DFT results

Compound; Symmetry; System; Theory; Remark; Result
nickeline (NiAs); -; fixed MnAs cell; PBEsol; -; "mean distance to the closest neighbouring atom 2.465 angstrom; ⟨d⟩ from the Ni site to its 8 NNs 2.519 angstrom"
ordered Si₀.₅Ge₀.₅O₂; P2₁; -; PBE; doubtful; mean distance to the closest neighbouring atom 1.646 angstrom
TiSnSe₄; -; 2D form, biaxially strained in plane by +0.8%; PBEsol; -; "mean distance to the closest neighbouring atom 2.588 angstrom; thickness between the outermost atoms 3.125 angstrom; smallest first-neighbour distance of tin 2.693 angstrom; maximum distance from Sn to its first-shell neighbors 2.744 angstrom"
TiNb₅W₂C₄; Pm; uniaxial [001] strain of +1.6%, laterally clamped; PBEsol; -; "mean distance to the closest neighbouring atom 2.141 angstrom; smallest first-neighbour distance of niobium 2.157 angstrom; maximum distance from Nb to its first-shell neighbors 2.234 angstrom"
TiN; P-6m2; on the lattice of WN; PBE; -; "mean distance to the closest neighbouring atom 2.200 angstrom; ⟨d⟩ from the Ti site to its 6 NNs 2.200 angstrom"
CoNi₃Si₂; P2₁/m; +3.6% (001) biaxial strain, out-of-plane dimension fixed; PBEsol; -; "mean distance to the closest neighbouring atom 2.321 angstrom; smallest first-neighbour distance of silicon 2.284 angstrom; maximum distance from Si to its first-shell neighbors 2.881 angstrom"
ScCu; Pm-3m; on the lattice of ScAg; PBE; -; "mean distance to the closest neighbouring atom 2.978 angstrom; ⟨d⟩ from the Cu site to its 8 NNs 2.978 angstrom"
ordered AlP₀.₅Sb₀.₅; R3m; strained +1.2% in shear between [1-100] and [11-20]; PBE; -; "mean distance to the closest neighbouring atom 2.465 angstrom; smallest first-neighbour distance of phosphorus 2.387 angstrom; maximum distance from P to its first-shell neighbors 2.496 angstrom"
LiBiO₃; R-3c; fixed LiNbO₃ cell; PBE; -; "mean distance to the closest neighbouring atom 1.848 angstrom; ⟨d⟩ from the Bi site to its 6 NNs 2.065 angstrom"
ScNbC2; R-3m; +1% biaxial strain in the (0001) plane, other dimensions held; PBEsol; -; "mean distance to the closest neighbouring atom 2.250 angstrom; smallest first-neighbour distance of carbon 2.228 angstrom; maximum distance from C to its first-shell neighbors 2.316 angstrom"
CdZn5S3Se3; P3m1; +2.25% shear strain between [1-100] and [11-20]; PBE; -; "mean distance to the closest neighbouring atom 2.414 angstrom; smallest first-neighbour distance of zinc 2.345 angstrom; maximum distance from Zn to its first-shell neighbors 2.480 angstrom"
CsTlBr₃; Pm-3m; fixed CsTlCl₃ cell; PBE; -; "mean distance to the closest neighbouring atom 3.023 angstrom; ⟨d⟩ from the Br site to its 2 NNs 2.792 angstrom"
PtPdSi2; P21/m; +1.5% shear strain between [010] and [001]; PBE; -; "mean distance to the closest neighbouring atom 2.445 angstrom; smallest first-neighbour distance of palladium 2.443 angstrom; maximum distance from Pd to its first-shell neighbors 2.924 angstrom"
YLuO₃; R3c; uniaxial [11-20] strain of +1.5%, laterally clamped; PBEsol; -; "mean distance to the closest neighbouring atom 2.195 angstrom; smallest first-neighbour distance of lutetium 2.183 angstrom; maximum distance from Lu to its first-shell neighbors 2.301 angstrom"
Ag3In4; I4/mmm; +3% biaxial strain in the (001) plane, other dimensions held; LDA; -; "mean distance to the closest neighbouring atom 2.991 angstrom; smallest first-neighbour distance of silver 2.977 angstrom; maximum distance from Ag to its first-shell neighbors 3.171 angstrom"
ordered GaSe₀.₅S₀.₅; P-6m2; -; PBE+D3(BJ); -; "mean distance to the closest neighbouring atom 2.406 angstrom; lattice parameter along the a axis 3.680 angstrom; lattice parameter c 15.67 angstrom; ⟨d⟩ from the Ga site to its 4 NNs 2.418 angstrom"
Ba₂Zr₂Ti₃O₁₂; R-3; uniaxial [11-20] strain of +4.5%, laterally clamped; PBEsol; -; "mean distance to the closest neighbouring atom 2.006 angstrom; smallest first-neighbour distance of oxygen 1.852 angstrom; maximum distance from O to its first-shell neighbors 2.303 angstrom"
GeSe₂; -; 2D form, biaxially strained in plane by +1.6%; r²SCAN; -; "mean distance to the closest neighbouring atom 2.578 angstrom; thickness between the outermost atoms 2.951 angstrom; smallest first-neighbour distance of selenium 2.578 angstrom; maximum distance from Se to its first-shell neighbors 2.578 angstrom"
Sr₂CaTi₂O₇; I4mm; uniaxial [001] strain of +1.5%, laterally clamped; PBE; -; "mean distance to the closest neighbouring atom 2.110 angstrom; smallest first-neighbour distance of calcium 2.425 angstrom; maximum distance from Ca to its first-shell neighbors 2.781 angstrom"
Cu₃TeS₃Cl; R3m; strained +4.5% in shear between [1-100] and [11-20]; PBEsol; -; "mean distance to the closest neighbouring atom 2.290 angstrom; smallest first-neighbour distance of chlorine 2.421 angstrom; maximum distance from Cl to its first-shell neighbors 2.435 angstrom"
AgCu₂Ni; F-43m; fixed AgCu₂Al cell; PBE; -; "mean distance to the closest neighbouring atom 2.638 angstrom; ⟨d⟩ from the Ni site to its 8 NNs 2.638 angstrom"
ordered GaTe₀.₅Se₀.₅; P3m1; -; r²SCAN+D3(BJ); -; "mean distance to the closest neighbouring atom 2.496 angstrom; lattice parameter along the a axis 3.921 angstrom; lattice parameter c 16.41 angstrom; ⟨d⟩ from the Ga site to its 4 NNs 2.530 angstrom"
TiPt₂NiSi₄; Pm; +2.4% (010) biaxial strain, out-of-plane dimension fixed; PBE; -; "mean distance to the closest neighbouring atom 2.450 angstrom; smallest first-neighbour distance of nickel 2.394 angstrom; maximum distance from Ni to its first-shell neighbors 2.975 angstrom"
GeBiInTe₄; -; 2D form, biaxially strained in plane by -0.5%; PBE; -; "mean distance to the closest neighbouring atom 2.990 angstrom; thickness between the outermost atoms 10.80 angstrom; smallest first-neighbour distance of germanium 3.004 angstrom; maximum distance from Ge to its first-shell neighbors 3.005 angstrom"